BLYP run on YInSe2 in R-3m, neutral H interstitial, 28-atom cell, from the pure elements (remark: doubtful: it includes the strain energy of another functional's geometry) finished: formation energy = 1.51 eV
r2SCAN+rVV10 run on InGa2Al2N5 in Imm2, neutral gallium on the aluminum site, 30-atom cell, from the pure elements finished: formation energy = 1.93 eV